First-principles data

compound & space group & case & theory & lowest optical phonon at the zone centre (negative if imaginary) [cm⁻¹] \\
\hline
ordered SrMg$_{0.5}$Zn$_{0.5}$ & P4/mmm, tetragonal & +1.12% shear strain between [100] and [001] & HSE & 75.38 \\
intermetallic NbPt$_{3}$ & Pm-3m, cubic & - & MACE-MPA-0 (machine-learned potential) & 87.19 \\